Computed values

Compound & Space group & Theory & Result \\
\hline
CsRbNaF3 & P21/m & HSE06 & calculated electronic band gap 7.57 eV \\
CsClO4 & Pnma & r²SCAN & c-axis electron effective mass 0.54 m0; effective electron mass in the b direction 0.57 m0; electron effective mass along a 0.57 m0 \\
Sn3As2Te6 & R-3m & r2SCAN+rVV10 & bulk modulus 39.8 GPa \\
Ti2TaW2Mo4 & C2/m & r²SCAN & volume-normalized absorption cross section of a small nanosphere in water (400–700 nm) 11 μm²/μm³; volume-normalized absorption cross section of a small nanosphere in water (700–1350 nm) 4.1 μm²/μm³ \\